DFT results

| Compound | Space group | Case | Functional | Result |
|---|---|---|---|---|
| Ag$_3$TaSSe$_3$ | R3m | (0001) biaxial strain, ε = -0.75% | r²SCAN+D3(BJ)-ATM+SOC | strain energy per atom 0.276 meV per atom; average in-plane stress (tensile positive) -0.206 GPa |
| CsTlO$_2$ (cesium thallium oxide) | R$\bar{3}$m | (0001) biaxial strain, ε = -0.75% | r²SCAN | strain energy per atom 1.186 meV per atom; average in-plane stress (tensile positive) -1.401 GPa |
| SrCa$_5$O$_6$ (strontium calcium oxide) | C2/m | (001) biaxial strain, ε = -1% | GGA-PBEsol | strain energy per atom 2.074 meV per atom; average in-plane stress (tensile positive) -2.391 GPa |
| Sr$_2$AsCl | R$\bar{3}$m | (0001) biaxial strain, ε = +3% | PBEsol+D3 | strain energy per atom 9.305 meV per atom; average in-plane stress (tensile positive) 1.585 GPa |
| ordered Si$_{0.5}$Sn$_{0.5}$ | P$\bar{6}$m2 | (0001) biaxial strain, ε = +2% | GGA-PBEsol | strain energy per atom 9.014 meV per atom; average in-plane stress (tensile positive) 2.590 GPa |
| In$_5$N$_2$P$_2$As | R3m | (0001) biaxial strain, ε = +1.6% | PET-MAD-S 1.6 (machine-learned potential) | strain energy per atom 4.854 meV per atom; average in-plane stress (tensile positive) 2.231 GPa |
| B20 CoSi | P2$_1$3 | +3% [111] uniaxial strain | GFN1-xTB (tight binding) | strain energy per atom 5.343 meV per atom; uniaxial tensile stress (negative in compression) 4.859 GPa |
| PbSn5Se6 | C2/m | +2.4% shear strain between [001] and [010] | GGA-PBEsol | strain energy per atom 1.621 meV per atom; shear stress 0.812 GPa |
| YRu$_2$GeSi | I4mm | (001) biaxial strain, ε = +1% | HSE12+SOC | strain energy per atom 3.471 meV per atom; average in-plane stress (tensile positive) 3.284 GPa |
| CsRbTeF6 | P3 | +1% biaxial strain in the (0001) plane, other dimensions held | vdW-DF3-opt1 | strain energy per atom 0.623 meV per atom; average in-plane stress (tensile positive) 0.547 GPa |
| HgGa4P4Se | R3m | +1.5% biaxial strain in the (0001) plane | PET-MAD-S 1.6 (machine-learned potential) | strain energy per atom 4.524 meV per atom; average in-plane stress (tensile positive) 2.193 GPa |
| LiSc$_2$TaO$_6$ (lithium scandium tantalum oxide) | R3 | (0001) biaxial strain, ε = +2.25% | r²SCAN+D3(BJ) | strain energy per atom 11.54 meV per atom; average in-plane stress (tensile positive) 7.059 GPa |
| intermetallic Nb$_2$CrMn | Fm$\bar{3}$m | -2% [001] uniaxial strain | PET-OMat-S (machine-learned potential) | strain energy per atom 5.380 meV per atom; uniaxial tensile stress (negative in compression) -5.927 GPa |
| CaAl$_2$O$_4$ (calcium aluminum oxide) | P2$_1$/m | +2.4% [100] uniaxial strain | r²SCAN-L | strain energy per atom 6.689 meV per atom; uniaxial tensile stress (negative in compression) 8.986 GPa |
| Ag$_3$AlGa$_2$O$_6$ (silver aluminum gallium oxide) | C2/m | +2% [001] uniaxial strain | GGA-PBEsol | strain energy per atom 2.604 meV per atom; uniaxial tensile stress (negative in compression) 3.695 GPa |
| Sc$_2$InN$_3$ (scandium indium nitride) | Immm | +1.6% biaxial (010) strain at constant perpendicular cell length | r²SCAN | strain energy per atom 7.997 meV per atom; average in-plane stress (tensile positive) 6.880 GPa |
| HgZn$_3$Se$_2$Te$_2$ | R3m | +1% [1$\bar{1}$00] uniaxial strain | MACE-MPA-0 (machine-learned potential) | strain energy per atom 0.433 meV per atom; uniaxial tensile stress (negative in compression) 0.492 GPa |
| Bi$_2$O$_2$Se | I4/mmm | (100) biaxial strain, ε = +1% | GGA-PBEsol | strain energy per atom 1.618 meV per atom; average in-plane stress (tensile positive) 1.405 GPa |
| 3R-WS$_2$ | R3m | +0.5% [11$\bar{2}$0] uniaxial strain | r²SCAN+rVV10 | strain energy per atom 0.319 meV per atom; uniaxial tensile stress (negative in compression) 1.180 GPa |
| w-BN | P63mc | -1.2% uniaxial strain along [1-100] | PET-OMat-S (machine-learned potential) | strain energy per atom 2.393 meV per atom; uniaxial tensile stress (negative in compression) -10.84 GPa |
| InGaZnO4 | R3m | -3% uniaxial strain along [11-20] | optPBE-vdW | strain energy per atom 5.503 meV per atom; uniaxial tensile stress (negative in compression) -4.801 GPa |
| In$_3$GaAsPSb$_2$ | Cm | (001) biaxial strain, ε = -1% | LDA | strain energy per atom 1.693 meV per atom; average in-plane stress (tensile positive) -0.971 GPa |
| chalcopyrite CuBS$_2$ | - | -1% [110] uniaxial strain | LDA | strain energy per atom 0.952 meV per atom; uniaxial tensile stress (negative in compression) -2.127 GPa |
| AlBiO$_3$ (aluminum bismuth oxide) | C2/m | (001) biaxial strain, ε = -1% | LDA | strain energy per atom 1.201 meV per atom; average in-plane stress (tensile positive) -1.600 GPa |